r2SCAN gives Y6BiS4 (space group Cmcm, #63) a mean energy of the filled sulfur 3p states measured from the Fermi level of -5.46 eV.
r2SCAN predicts that LaCr6S8 (space group R-3, #148) has a mean energy of the filled sulfur 3p states measured from the Fermi level of -4.14 eV.
r2SCAN gives ordered SnAs0.8P0.2 (space group I4/mmm, #139) a mean energy of the filled arsenic 4p states measured from the Fermi level of -3.30 eV, a number of electrons in occupied 3p states per P atom of 3.7 and a mean energy of the filled phosphorus 3p states measured from the Fermi level of -3.23 eV.
r²SCAN+rVV10 predicts that Na3PuTi2Te6 (space group C2/m, #12) has a mean energy of the filled tellurium 5s states measured from the Fermi level of -11.07 eV, a number of electrons in occupied 5p states per Te atom of 4.7 and a mean energy of the filled tellurium 5p states measured from the Fermi level of -2.67 eV.
r2SCAN gives CaAgSn2S4 (space group P2/m) a mean energy of the filled sulfur 3p states measured from the Fermi level of -3.29 eV.
r²SCAN+rVV10 gives Na3InBi2 (space group P21/c, #14) a mean energy of the filled bismuth 6p states measured from the Fermi level of -1.78 eV.
r2SCAN predicts that LaNiAs2 (space group Cmcm) has a mean energy of the filled arsenic 4s states measured from the Fermi level of -11.44 eV, a number of electrons in occupied 4p states per As atom of 3.5 and a mean energy of the filled arsenic 4p states measured from the Fermi level of -3.82 eV.
r²SCAN+rVV10 gives Y5GaTe5 (space group C2/m) a mean energy of the filled tellurium 5s states measured from the Fermi level of -11.57 eV, a number of electrons in occupied 5p states per Te atom of 4.6 and a mean energy of the filled tellurium 5p states measured from the Fermi level of -3.17 eV.